r2SCAN predicts that Cr on Al's site at the top of the slip by 1/6[11-2] on (111) in Al (Fm-3m) (remark: not checked against measurements) has a segregation energy at the site closest to the fault plane (negative = bound) of 0.074 eV, a segregation energy at the lowest-energy site near the fault (negative = bound) of -0.005 eV and a change in fault energy per 1% of sites, estimated for a dilute random solid solution of 4.0 mJ/m².